Simulation summary

r2SCAN molecular dynamics gives a primary S recoil in WS2 (2H, PKA with 3 W neighbours, 150 atoms, T = 0 K, r2SCAN+rVV10 lattice, direction [-0.18 -0.82 1 0.12], 50° from the closest bond vector, passing 0.8 Å from the W atom 3.9 Å ahead, one run with E_PKA = 11.9 eV) a kinetic energy of the struck atom (at 42.22 fs) of 1.34 eV, a kinetic energy of the struck atom (at 60.51 fs) of 0.54 eV, a kinetic energy of the struck atom (at 92.26 fs) of 0.34 eV, a kinetic energy of the struck atom (at 133.67 fs) of 0.11 eV, a kinetic energy of the struck atom (at 199.03 fs) of 0.16 eV and a kinetic energy of the struck atom (at 294.58 fs) of 0.16 eV.
DD-r2SCAN predicts that Au incorporated on the Al sublattice in AlN (spin magnetic moments of 3 and 2 μB in charge states +1 and 0, respectively) (remark: such values missed their lab check) has a relaxation energy (charge +1, from the geometry of charge 0) of 0.56 eV, a Huang Rhys factor (charge +1, from the geometry of charge 0) of 17, an effective phonon energy (charge +1, along the +1/0 configuration coordinate) of 24 meV, a relaxation energy (charge 0, from the geometry of charge +1) of 0.54 eV, a Huang Rhys factor (charge 0, from the geometry of charge +1) of 16 and an effective phonon energy (charge 0, along the +1/0 configuration coordinate) of 25 meV.
TASK predicts that a Si vacancy near the interface of SiO2 on 4H-SiC(1-100) (1.9 Å into the 4H-SiC from interface 1, at a site bonded to 4 C) (remark: one site in one model; one charge is only metastable; the same calculation in HSE06 missed its lab check) has a transition level above valence band of 4H-SiC (-3/-4) of 3.33 eV.
r2SCAN+rVV10 gives the band of the Ir-O stretch of O bonded to Ir and Mo (one mode per cell) at the reacting site after the step MoO2Cl* → MoO2* + Cl* (earlier: MoO2Cl2 dissociates at its bond to Cl) on bare Ir(111) surface (supercell cross-section 1.0 nm²) (remark: not checked against measurements; the product may have lower forms) an infrared intensity (per cell, field normal to the surface) of 6.3 km/mol.